Computed values

Calculations on TaCl5 adsorbed on a full inhibitor layer of (dimethylamino)trimethylsilane (bound by SiMe3(NMe2) + H* → SiC3H9* + C2H7N; 0.7 per nm²) on SiOCH model surface of methylated a-SiO$_2$ (2.8 Si-CH$_3$/nm², 1.4 OH/nm²) (1.45 nm² supercell) with ωB97M-V//r²SCAN+rVV10 (remark: not checked against measurements; one patch of a glass that a learned potential made; the slab may have a lower form) yield a molecular ΔE$_{ads}$ (negative for binding) of -0.59 eV.